DFT results

| Formula | Symmetry | Case | Functional | Remark | Result |
|---|---|---|---|---|---|
| UNI | P4/nmm | - | r²SCAN | doubtful | electronic density of states near the Fermi level (within about 0.4 eV) 0.626 states/eV per atom; spin polarization near the Fermi level 99.85 % |
| HfIr6Ga5 | No. 71 | point defect Ir(Ga)^{0} (next to 4 Ga, 2 Hf and 8 Ir), calculated in a cell of 24 atoms | r²SCAN | - | electronic density of states near the Fermi level (within about 0.4 eV) 0.349 states/eV per atom |
| Pd4Fe3Pt5Co4Ni4 | I4mm | - | r²SCAN | - | electronic density of states near the Fermi level (within about 0.4 eV) 0.926 states/eV per atom; spin polarization near the Fermi level -53.94 %; max. atomic spin moment ms 3.158 μ_B |
| Ti5VN3 | Cmmm | Cr substituting for V, 1 in 4 | r²SCAN | doubtful: the cells may be in different spin or electronic states, so their differences needn't come from the stated change | electronic density of states near the Fermi level (within about 0.4 eV) 0.495 states/eV per atom; net magnetic moment of the simulation cell (spin only) 2.849 μ_B |
| Ba3MgLa3Se8 | No. 166 | - | AM05 | - | electronic density of states near the Fermi level (within about 0.4 eV) 0.253 states/eV per atom |
| Hf2Cu2Ga | No. 127 | point defect Ge(Ga), 1-in-6 replacement | HSE | - | electronic density of states near the Fermi level (within about 0.4 eV) 0.410 states/eV per atom |
| MgCuP | No. 194 | point defect Ga(Mg), 12.5% Ga substitution | r²SCAN+D3(BJ) | - | electronic density of states near the Fermi level (within about 0.4 eV) 0.153 states/eV per atom |
| Ti3WMo2B4 | No. 38 | - | r²SCAN+SOC | - | electronic density of states near the Fermi level (within about 0.4 eV) 0.349 states/eV per atom |
| Ni2CuAl | No. 166 | point defect Ag(Ni) (next to 3 Al and 9 Ni), 25% Ag substitution | AM05 | - | electronic density of states near the Fermi level (within about 0.4 eV) 0.966 states/eV per atom; spin polarization near the Fermi level -11.58 %; net magnetic moment of the simulation cell (spin only) 0.359 μ_B; max. atomic spin moment ms 0.312 μ_B |
| orthorhombic NiGe | No. 62 | (010) face, 5.1 Å slab | DFT-LDA | - | electronic density of states near the Fermi level (within about 0.4 eV) 0.544 states/eV per atom |
| NbRuIr2 | No. 123 | point defect V(Ir)^{0}, calculated in a cell of 32 atoms | r²SCAN+D3(BJ)+SOC | - | electronic density of states near the Fermi level (within about 0.4 eV) 0.709 states/eV per atom |
| RuNiAl12 | No. 38 | point defect H(i)^{0}, calculated in a cell of 28 atoms | HISS | - | electronic density of states near the Fermi level (within about 0.4 eV) 0.318 states/eV per atom |
| Ba3Hf3As2P4 | No. 2 | - | GGA-PBEsol | - | electronic density of states near the Fermi level (within about 0.4 eV) 0.224 states/eV per atom; shear modulus (VRH average) 43.46 GPa; Hill-averaged Young's modulus 109.2 GPa; maximum zone-centre phonon frequency ω_max of the modelled cell 304.9 cm^-1; alloy formation enthalpy from the R-3m parent compounds BaHfAs2 and BaHfP2 2.198 meV/atom; Poisson's ratio (Voigt–Reuss–Hill average) 0.257 |
| Ca6Pd2Ge | No. 157 | point defect C(i)^{0}, calculated in a cell of 27 atoms | mBEEF | - | electronic density of states near the Fermi level (within about 0.4 eV) 0.487 states/eV per atom |
| La2AuSb4 | No. 115 | point defect V(Au)^{0}, calculated in a cell of 28 atoms | MS0 | - | electronic density of states near the Fermi level (within about 0.4 eV) 0.435 states/eV per atom |
| CaCu2Zn3 | No. 191 | point defect Zn(Cu)^{0}, calculated in a cell of 36 atoms | r²SCAN | - | electronic density of states near the Fermi level (within about 0.4 eV) 0.419 states/eV per atom |
| Y5Ni2Sn | No. 69 | point defect V(Sn)^{0}, calculated in a cell of 32 atoms | TM | - | electronic density of states near the Fermi level (within about 0.4 eV) 1.067 states/eV per atom |
| Ti2Rh2CoCuAl2 | No. 115 | point defect Ni(Co), 1-in-4 replacement | GGA-PBEsol | - | electronic density of states near the Fermi level (within about 0.4 eV) 0.685 states/eV per atom; max. atomic spin moment ms 0.990 μ_B |
| WReS4 | - | 2D slab | r²SCAN | - | electronic density of states near the Fermi level (within about 0.4 eV) 0.438 states/eV per atom |
| Rh12CoNi3 | P4/mmm | - | vdW-DF | - | electronic density of states near the Fermi level (within about 0.4 eV) 1.485 states/eV per atom; spin polarization near the Fermi level -5.18 %; max. atomic spin moment ms 1.818 μ_B |
| La2AgF8 | No. 12 | - | HISS | - | electronic density of states near the Fermi level (within about 0.4 eV) 0.245 states/eV per atom |
| CuSbF6 | No. 148 | - | r²SCAN | - | electronic density of states near the Fermi level (within about 0.4 eV) 0.411 states/eV per atom; max. atomic spin moment ms 0.091 μ_B |
| SrLaTi2O6 | No. 31 | point defect N(O) (site 3 of 4), 1-in-24 replacement | HISS | - | electronic density of states near the Fermi level (within about 0.4 eV) 0.216 states/eV per atom |
| K8Na3Tl13 | No. 166 | point defect V(Tl)^{0} (next to 5 K, 1 Na and 6 Tl), calculated in a cell of 24 atoms | r²SCAN+SOC | doubtful: the average over energy may be far from the value at the Fermi level itself, and can even change the other way | electronic density of states near the Fermi level (within about 0.4 eV) 0.338 states/eV per atom |
| ZrPt4Au4 | I4/mmm | - | WC | - | electronic density of states near the Fermi level (within about 0.4 eV) 0.344 states/eV per atom |
| U2SbN2 | No. 139 | - | HISS | - | electronic density of states near the Fermi level (within about 0.4 eV) 0.406 states/eV per atom; spin polarization near the Fermi level 65.57 %; max. atomic spin moment ms 1.416 μ_B |
| RuAl6 | No. 63 | point defect Mg(Ru), 1-in-4 replacement | HSE | - | electronic density of states near the Fermi level (within about 0.4 eV) 0.316 states/eV per atom |
| L11 PtCu | R-3m | Mg substituting for Cu, 1 in 16 | HSE | - | electronic density of states near the Fermi level (within about 0.4 eV) 0.354 states/eV per atom |
| Zr3Ti3GeSi2 | No. 157 | point defect Ta(Ti), 1-in-9 replacement | r²SCAN+SOC | - | electronic density of states near the Fermi level (within about 0.4 eV) 0.598 states/eV per atom |
| WCr2 | No. 227 | point defect Cr(W)^{0}, calculated in a cell of 24 atoms | r²SCAN | - | electronic density of states near the Fermi level (within about 0.4 eV) 1.098 states/eV per atom; spin polarization near the Fermi level 2.09 %; net magnetic moment of the simulation cell (spin only) 4.432 μ_B; max. atomic spin moment ms 2.887 μ_B |
| TaNb2Mo2Si10 | Fmmm | neutral Ta-on-Nb antisite, 45-atom cell | r²SCAN | - | electronic density of states near the Fermi level (within about 0.4 eV) 0.260 states/eV per atom |
| MgIn4Ga4 | No. 139 | point defect H(i)^{0}, calculated in a cell of 27 atoms | TASK | - | electronic density of states near the Fermi level (within about 0.4 eV) 0.349 states/eV per atom |